Simulation summary

Crystal & System & Theory & Remark & ΔE_mix vs. isostructural 2D MoSeTe and 2D MoSTe [meV/atom] \\
\hline
ordered MoSe₀.₂₅S₀.₇₅Te & isolated sheet & PET-OMat-S (machine-learned potential) & doubtful: the cell and its end members may not have kept one structure & -1.263 \\
ordered MoSe₀.₅S₀.₅Te & isolated sheet & DFT-PBE & doubtful: the cell and its end members may not have kept one structure & -2.754 \\